- (10$\bar{1}$0)-oriented MgZnO$_2$ surface (space group #166), 5.2 Å film: DFT (PBEsol) surface formation energy 1.76 J/m^2
- (110)-oriented NaFeF$_3$ surface (space group #63), 12.1 Å film: PET-OMat-S (machine-learned potential) surface formation energy 0.60 J/m^2
- Hf4NbC3N2 (space group Imm2), (010) surface, 9.0 Å film: DFT (r2SCAN) surface formation energy 1.73 J/m^2
- (101)-oriented Ba$_2$Mg surface (space group #140), 8.4 Å film: MACE-MPA-0 (machine-learned potential) surface formation energy 0.26 J/m^2
- (100)-oriented NiAl surface (space group #12), 10.7 Å film: DFT (r2SCAN) surface formation energy 2.12 J/m^2
- (001)-oriented C49 ZrSi$_2$ surface, 7.3 Å film: PET-OMat-S (machine-learned potential) surface formation energy 1.53 J/m^2
- (010)-oriented ZrRuP surface (space group #62), 3.9 Å film: DFT (r2SCAN) (remark: doubtful: it includes the strain energy of another functional's geometry) surface formation energy 2.29 J/m^2
- (10$\bar{1}$1)-oriented MgAl$_2$ surface (space group #164), 7.6 Å film: DFT (PBEsol) surface formation energy 0.80 J/m^2
- (100)-oriented CaNi$_2$As$_2$ surface (space group #139), 4.1 Å film: PW91 (remark: doubtful: it includes the strain energy of another functional's geometry) surface formation energy 0.77 J/m^2
- (100)-oriented LiAgF$_2$ surface (space group #31), 9.4 Å film: DFT (PBE) surface formation energy 0.28 J/m^2
- Cs2FI (space group P4/mbm), (100) surface, 8.7 Å film: DFT (PBEsol) surface formation energy 0.12 J/m^2
- (110)-oriented Fe$_2$CoNi surface (space group #123), 3.4 Å film: MACE-MPA-0 (machine-learned potential) surface formation energy 2.13 J/m^2
- Au4NI (space group I-4m2), (100) surface, 14.4 Å film: DFT (PBEsol) surface formation energy 0.61 J/m^2
- (10$\bar{1}$0)-oriented TiNbRu$_4$Al$_2$ surface (space group #166), 6.2 Å film: DFT (PBEsol) surface formation energy 3.01 J/m^2
- Ti2NO (space group R-3m), (11-20) surface, 9.0 Å film: DFT-LDA (remark: doubtful: it includes the strain energy of another functional's geometry) surface formation energy 2.80 J/m^2
- NbFeSb (space group F-43m), (110) surface, 4.2 Å film: DFT (PBEsol) surface formation energy 2.09 J/m^2
- (100)-oriented PtCoAl surface (space group #107), 6.9 Å film: DFT-LDA (remark: doubtful: it includes the strain energy of another functional's geometry) surface formation energy 2.25 J/m^2
- (010)-oriented AlGaPAs surface (space group #26), 6.8 Å film: DFT (PBE) (remark: doubtful: it includes the strain energy of another functional's geometry) surface formation energy 0.53 J/m^2
- (110)-oriented CsCl-type CsBr surface, 9.0 Å film: PBE+D3(BJ) (remark: doubtful: it includes the strain energy of another functional's geometry) surface formation energy 0.25 J/m^2
- (010)-oriented Ga$_2$AlAs$_3$ surface (space group #44), 12.2 Å film: PET-OMat-S (machine-learned potential) surface formation energy 0.56 J/m^2
- (001)-oriented LaNiSi$_2$ surface (space group #63), 6.2 Å film: MACE-MPA-0 (machine-learned potential) surface formation energy 1.24 J/m^2
- KFe2As2 (space group I4/mmm), (101) surface, 7.1 Å film: DFT (r2SCAN) (remark: doubtful: it includes the strain energy of another functional's geometry) surface formation energy 0.75 J/m^2
- (100)-oriented ThCoSi$_3$ surface (space group #107), 8.3 Å film: SevenNet-l3i5 (machine-learned potential) surface formation energy 1.16 J/m^2
- (010)-oriented CsO surface (space group #71), 12.7 Å film: DFT (PBEsol) surface formation energy 0.18 J/m^2
- (001)-oriented AuIn$_2$Sb$_2$ surface (space group #13), 8.6 Å film: DFT (PBEsol) surface formation energy 0.49 J/m^2
- AgCu (space group P4/nmm), (001) surface, 21.5 Å film: EAM (force field) surface formation energy 0.94 J/m^2
- (001)-oriented GaAl$_2$ surface (space group #15), 6.9 Å film: DFT (PBEsol) surface formation energy 0.76 J/m^2
- (110)-oriented face-centered cubic Co surface, 10.0 Å film: DFT (PBE) surface formation energy 2.45 J/m^2; vs measured: Co (Fm-3m): mean surface energy = 2.282 J/m² (high temperature, near melting point)
- Hg2ZnTe3 (space group Imm2), (010) surface, 13.3 Å film: DFT-LDA surface formation energy 0.27 J/m^2
- (110)-oriented RuAl$_2$Co surface (space group #225), 4.1 Å film: MACE-MPA-0 (machine-learned potential) surface formation energy 2.16 J/m^2
- (001)-oriented AlTaO$_4$ surface (space group #12), 12.4 Å film: DFT (r2SCAN) (remark: doubtful: it includes the strain energy of another functional's geometry) surface formation energy 0.99 J/m^2
- CdHgTe2 (space group Pmc21), (110) surface, 11.9 Å film: PET-OMat-S (machine-learned potential) surface formation energy 0.12 J/m^2